We ran r²SCAN on the (110) BaCuSn2 surface [Cmcm] and found that its surface energy is 0.60 J/m².

We ran HSE on Cu2BeGeS4 [I-4] and found that its theoretical least direct gap is 2.33 eV and its theoretical band gap with spin-orbit coupling is 2.20 eV.